Simulation summary

| formula | space group | case | method | result |
|---|---|---|---|---|
| CrZn3As2Cl2 | Cmm2 | - | GGA-PBEsol | longest distance from Cr to its first shell of neighbours 2.823 Å |
| VCrSe2 | C2/m | +2.4% uniaxial strain along [010] | GGA-PBE | longest distance from Cr to its first shell of neighbours 2.976 Å; mean transverse strain -0.696 % |
| CrTiZrN3 | Imm2 | under biaxial strain of -2% in the (001) plane | GGA-PBE | longest distance from Cr to its first shell of neighbours 2.192 Å; strain normal to the (001) plane 1.513 % |
| MnP-type CrP | - | under biaxial strain of -3% in the (100) plane | GGA-PBE | longest distance from Cr to its first shell of neighbours 2.365 Å; strain normal to the (100) plane 2.351 % |
| HfZr2Cr | Pmmm | under biaxial strain of -3% in the (010) plane | GGA-PBEsol | longest distance from Cr to its first shell of neighbours 3.421 Å; strain normal to the (010) plane 3.466 % |
| Hf3Nb2Cr3N8 | Pm | under biaxial strain of +1.5% in the (100) plane | GGA-PBEsol | longest distance from Cr to its first shell of neighbours 2.183 Å; strain normal to the (100) plane -1.000 % |
| CrCoNi2B4 | Pm | under biaxial strain of -1.5% in the (001) plane | GGA-PBE | longest distance from Cr to its first shell of neighbours 2.154 Å; strain normal to the (001) plane 1.881 % |
| NaCrO2 | C2/m | ε_[001] = +1.5%, uniaxial | GGA-PBEsol | longest distance from Cr to its first shell of neighbours 2.006 Å; mean transverse strain -0.348 % |
| ordered Na0.5Li0.5CrF4 | Immm | under biaxial strain of +2.4% in the (100) plane | GGA-PBEsol | longest distance from Cr to its first shell of neighbours 1.954 Å; strain normal to the (100) plane -0.759 % |
| Cr2AlB2 MAB phase | - | under biaxial strain of -1% in the (100) plane | GGA-PBEsol | longest distance from Cr to its first shell of neighbours 2.150 Å; strain normal to the (100) plane 0.442 % |
| CrPS4 | C2/m | under biaxial strain of -1.5% in the (001) plane | rev-vdW-DF2 | longest distance from Cr to its first shell of neighbours 2.414 Å; strain normal to the (001) plane 1.382 % |
| CrMoN2 | Pmm2 | +1% biaxial strain in the (001) plane | GGA-PBE | longest distance from Cr to its first shell of neighbours 2.104 Å; strain normal to the (001) plane -0.566 % |